{"compound": "tohdite (Al5HO8)", "system": "neutral O vacancy (VO) (site 4 of 4), supercell of 28 atoms", "method": "PBE0", "calculated widest band gap in the vicinity of the Fermi level [eV]": 5.859, "calculated energy gap between occupied and unoccupied states [eV]": 5.859}
{"compound": "HfZrSe6", "system": "sheet", "method": "DFT-HSE06", "remark": "doubtful", "ionization potential [eV]": 5.7}
{"compound": "HfS4Zr", "space_group": "C2/m", "system": "freestanding sheet, N = 2 layers", "method": "PBE0@PBE", "electron affinity [eV]": 4.6}
{"compound": "HfO8Si2Zr", "space_group": "I-4", "method": "PBE0@PBE", "calculated VBM–CBM gap [eV]": 7.1}
{"compound": "diamond cubic Si", "space_group": "Fd-3m", "method": "HSE06@PBE", "calculated widest band gap in the vicinity of the Fermi level [eV]": 1.281, "calculated energy gap between occupied and unoccupied states [eV]": 1.281, "experimental value": "band gap = 1.12 eV (adamantine, 300 K)"}
{"compound": "CoGeRuSi", "space_group": "P2_1", "method": "DFT-PBEsol", "near-Fermi-level density of states (DOS, window half-width ≈ 0.2 eV) [states/eV per atom]": 0.489, "spin polarization near the Fermi level [%]": -20.38, "maximum spin magnetic moment on a single atom [μB]": 0.705}
{"compound": "Al2Ga2As3Sb", "space_group": "Pmm2", "method": "DFT-PBEsol", "G_VRH [GPa]": 37.63, "VRH Young's modulus [GPa]": 94.71, "highest Γ-point phonon frequency of the simulation cell [cm-1]": 359.9, "enthalpy of mixing ΔH_mix from the Pmm2 end members Al4As3Sb and Ga4As3Sb [meV/atom]": 3.973, "Hill-averaged Poisson ratio": 0.259, "empirical-model Hv [GPa]": 5.682}
{"compound": "MgCd4Zn3O8", "space_group": "Pm", "method": "DFT-PBEsol", "ΔEf [eV per atom]": -1.4}
{"compound": "AsO4Sb", "system": "freestanding sheet", "method": "HSE06@PBE", "electron affinity [eV]": 2.4}
{"compound": "O5V2", "space_group": "Pnma", "system": "neutral vanadium vacancy (Vac_V) (5-fold site), 28-site supercell, μ_O at the O-rich limit", "method": "DFT-PBE", "energy of formation [eV]": 3.9}
{"compound": "2H-SZn(10-10) surface", "system": "d_slab = 13.3 Å", "method": "DFT (LDA)", "remark": "doubtful: it includes the strain energy of another functional's geometry", "E_surf [J m⁻²]": 0.7}
{"compound": "BiLa4Sb3", "space_group": "Pm-3m", "system": "neutral La vacancy (VLa) (next to 2 Bi and 4 Sb), supercell of 32 atoms", "method": "DFT-r2SCAN", "calculated energy gap between occupied and unoccupied states [eV]": 0.000}
{"compound": "CdSe2Zn(0 1 0) surface", "space_group": "Cm", "system": "d_slab = 6.2 Å", "method": "DFT-PBEsol", "mean NN distance [Å]": 2.454, "slab thickness d between the centres of the outermost atoms [Å]": 4.623, "separation of the closest pair of atoms [Å]": 2.370}
{"compound": "Hf2N2O", "space_group": "C2/m", "system": "neutral Hf vacancy (VHf) (next to 4 N and 3 O), supercell of 30 atoms", "method": "HSE06@PBE", "remark": "doubtful", "calculated widest band gap in the vicinity of the Fermi level [eV]": 1.406}
{"compound": "S3Se2Zn5(11-20) surface", "space_group": "R3m", "system": "d_slab = 7.7 Å", "method": "DFT-PBE", "ionization potential [eV]": 5.8}
{"compound": "TiTaNbC3", "space_group": "P3m1", "system": "neutral Ti vacancy, 24-atom cell, from the pure elements", "method": "revPBE", "remark": "doubtful: it includes the strain energy of another functional's geometry", "energy of formation [eV]": 6.3}
{"compound": "AsGa6P5", "space_group": "P3m1", "system": "neutral P vacancy (VP) (site 2 of 5), supercell of 36 atoms", "method": "DFT (LDA)", "remark": "doubtful", "net magnetic moment of the simulation cell (spin only) [μB]": 0.433, "maximum spin magnetic moment on a single atom [μB]": 0.080}
{"compound": "Au4Cu", "space_group": "R-3m", "system": "Pt substituting for Au (PtAu) (next to 12 Au), 1 of 28 replaced", "method": "PET-OMat-S (machine-learned potential)", "ΔE_sub [eV]": 0.0}
{"compound": "InSn", "space_group": "I-4m2", "method": "DFT-PBEsol", "near-Fermi-level density of states (DOS, window half-width ≈ 0.4 eV) [states/eV per atom]": 0.595}
{"compound": "BP(11-20) surface", "space_group": "R-3m", "system": "d_slab = 4.8 Å", "method": "DFT-PBEsol", "E_vac − EF [eV]": 5.5}
{"compound": "Al5Ni", "space_group": "C2/m", "method": "DFT-r2SCAN", "near-Fermi-level density of states (DOS, window half-width ≈ 0.2 eV) [states/eV per atom]": 0.362}
{"compound": "Ga2SSe", "space_group": "P6_3mc", "system": "As substituting for S (AsS), -1.5% (0001) epitaxial strain, dopant fraction 1/8", "method": "PBE+D4", "remark": "doubtful: the moment doesn't fit the electron count, so bands are partly filled on this k-mesh", "net magnetic moment of the simulation cell (spin only) [μB]": 0.556, "maximum spin magnetic moment on a single atom [μB]": 0.132}
{"compound": "Al4S2SeTe", "system": "neutral S vacancy (VS) (site 2 of 2) in a sheet, supercell of 32 atoms", "method": "HSE06@PBE", "calculated widest band gap in the vicinity of the Fermi level [eV]": 1.690, "calculated energy gap between occupied and unoccupied states [eV]": 1.690}
{"compound": "BrIPb", "space_group": "R3m", "system": "freestanding sheet, 1L", "method": "HSE06@PBE", "remark": "doubtful", "ionization potential [eV]": 7.3}
{"compound": "AlGaInN4Sc", "space_group": "Pm", "method": "DFT-PBE", "ρ_calc [g cm⁻³]": 4.961, "mean NN distance [Å]": 1.976, "unit-cell edge length a [Å]": 5.300, "cell length b [Å]": 3.343, "c-axis length [Å]": 5.905, "conventional-cell β [deg]": 90.36}
{"compound": "HfSi2Zr(1 0 0) surface", "space_group": "P2_1/m", "system": "d_slab = 10.6 Å", "method": "revPBE", "near-Fermi-level density of states (DOS, window half-width ≈ 0.2 eV) [states/eV per atom]": 0.510}
{"compound": "K3NbO9Ta2", "space_group": "P4/mmm", "system": "Cl substituting for O (ClO) (site 2 of 4), 1 of 36 replaced", "method": "r2SCAN+D3(BJ)", "ΔE_sub [eV]": 3.3}
{"compound": "AuNi2TiZn2(1 1 0) surface", "space_group": "P4mm", "system": "d_slab = 8.4 Å", "method": "revPBE", "E_vac − EF [eV]": 3.9}
{"compound": "As3B3GaSb", "space_group": "Pmm2", "system": "neutral B-on-As antisite defect (BAs) (site 2 of 3), 32-atom host supercell, chemical potentials taken from the elemental phases", "method": "PBEsol+D3", "remark": "doubtful: it includes the strain energy of another functional's geometry", "energy of formation [eV]": 1.0}
{"compound": "GaP", "system": "(110) thin film, ≈8 Å thick, P → N substitution at the outermost P sites", "method": "vdW-DF-C09", "electron affinity [eV]": 4.9}
{"compound": "CdI2-type PtSe2", "system": "freestanding sheet, N = 2 layers", "method": "DFT-PBE", "ionization potential [eV]": 4.7}
{"compound": "Li5Al4", "space_group": "P-3m1", "method": "DFT-PBEsol", "ΔEf [eV per atom]": -0.2}